compound; system; functional; remark; result
interstitial O in a non-crystalline In-Ga-Zn mixed oxide (In:Ga:Zn = 1:3:2 by moles of metal); mean over sites; r2SCAN + transition-state theory; "a learned potential made the glass; not checked against measurements; it may sooner change its charge at most sites; a lower hop is often missed"; "log10 of the lowest-barrier hop's rate per second (charge 0, the O-O bond passes to another pair of O, at 100 °C) -0.7; log10 of the lowest-barrier hop's rate per second (charge 0, the O-O bond passes to another pair of O, at 250 °C) 3.2; log10 of the lowest-barrier hop's rate per second (charge 0, the O-O bond passes to another pair of O, at 400 °C) 5.4"
interstitial F in amorphous In-Ga-Zn oxide (In:Ga:Zn = 1:2:1); mean over sites; r2SCAN + transition-state theory; "a learned potential made the glass; not checked against measurements; a lower hop is often missed; one hop doesn't show how mobile it is"; "log10 of the lowest-barrier hop's rate per second (charge -1, F moves to another place, at 100 °C) 0.3; log10 of the lowest-barrier hop's rate per second (charge -1, F moves to another place, at 250 °C) 3.9; log10 of the lowest-barrier hop's rate per second (charge -1, F moves to another place, at 400 °C) 5.9"